Simulation summary

diffusion of the pair of substitutional As and a vacancy on Si sites along the (101) twin boundary in MnP-type NiSi
functional: PBEsol
remark: not checked against measurements
energy of the defect at the boundary minus that of the same defect in bulk NiSi: 0.01 eV

diffusion of the Ni vacancy along the coincidence interface of Pnma NiSi(010) with two sheets of graphene, matched at 4:21 surface cells, rotated by 12.6°, graphene strained by 2.4% and 1%
functional: rev-vdW-DF2
remark: the same calculation in r2SCAN missed its lab check; an idealized interface; may depend on the cell's width
energy of the defect at the boundary minus that of the same defect in bulk NiSi: -1.34 eV